With one-shot HSE06 on r2SCAN+rVV10 orbitals and geometries, we obtain for a free-standing (001) film of 6 cation layers cut from monoclinic (P21/c) ZrO2 (with 4 H2O taken up on each face per 27 Å² cell) (remark: not checked against measurements; some molecules are loosely bound and turn easily; sensitive to the arrangement of H; the k-mesh can miss a band edge) an ionization energy averaged over both surfaces of 7.63 eV, a mean of the top- and bottom-surface EAs of 2.21 eV and a theoretical energy gap (counting any surface states) of 5.42 eV. With one-shot HSE06 on r2SCAN+rVV10 orbitals and geometries, we obtain for a free-standing (010) film of 4 cation layers cut from non-polar orthorhombic (Pbcn) HfO2 (indexed on a 4.9 × 5.7 × 5.2 Å cell, bare) (remark: not checked against measurements; the k-mesh can miss a band edge) an ionization energy averaged over both surfaces of 8.09 eV, a mean of the top- and bottom-surface EAs of 2.23 eV and a theoretical energy gap (counting any surface states) of 5.86 eV.